Computed values

With PBEsol on HSE06 geometries, we obtain for the Cu_Si defect in 4H-carborundum (space group P63mc, no. 186) (4H polytype, charge -1, spin 1, on the hexagonal site of Si, about C3v symmetry, nucleus: C with 3 Si at 1.84 to 1.85 Å and 1 Cu at 2.02 Å, 2.02 Å from the atom with the most spin, mean of 3 alike) (remark: not fully relaxed) a ¹³C isotropic hyperfine parameter a_iso of 20.9 MHz, a dipolar part of the ¹³C hyperfine interaction, (A∥ − A_iso)/2 of 12.3 MHz and an atomic spin population (Voronoi partitioning) of 0.287 electrons.